crystal & space group & system & theory & result \\
\hline
monoclinic Nb₂Ir₂SnSi & #6 & recoil-free γ-ray resonance absorption by tin-119 & r2SCAN & mean isomer shift against CaSnO3 or SnO2 1.39 mm/s \\
Ag2Au2Al & Cmc21 & - & r2SCAN & energy of formation -0.14 eV/atom \\
monoclinic C₁₄H₈Br₂S₂ & #15 & - & r2SCAN+rVV10 & electron mass (at 7° from c) 0.72 m_e; electron mass (at 7° from the normal to the bc plane) 1.5 m_e; electron mass (along b) 1.8 m_e \\
tetragonal NiIr₂Zn₄ & #139 & - & r2SCAN & unscreened plasma energy of free electrons 4.36 eV; least unscreened plasma energy over polarisations 3.48 eV; lowest plasmon 13.51 eV; plasmonic quality −ε1/ε2 at 633 nm 0.36; sunlight absorbed by an opaque piece 39 %; daylight through a 10 nm film 26 % \\
trigonal Ba₃Cu₂Zn₂As₄ & #164 & - & r2SCAN+rVV10 & states at the Fermi level 0.027 per eV per atom \\
monoclinic SrCa₂ScSe₄ & #10 & - & r2SCAN+rVV10 & states at the Fermi level per eV per atom of its element (Sr 4d) 0.25; states at the Fermi level per eV per atom of its element (Ca 3d) 0.23; states at the Fermi level per eV per atom of its element (Sc 3d) 1.74; states at the Fermi level per eV per atom of its element (Se 4p) 0.038 \\
trigonal SrIrSiO₆ & #149 & - & r2SCAN & field gradient Vzz (O) 7.12 ×10²¹ V/m²; field gradient's asymmetry (O) 0.27; quadrupole coupling size (O) 4.41 MHz; highest NQR line (O) 1.30 MHz \\
tetragonal SrAcScO₄ & #107 & - & r2SCAN shifted to the HSE06 gap & refractive index at long wavelengths 1.97; electronic permittivity 3.90; refractive index at 589 nm 2.01; birefringence at long wavelengths 0.007; birefringence at 589 nm 0.006; Abbe number 40 \\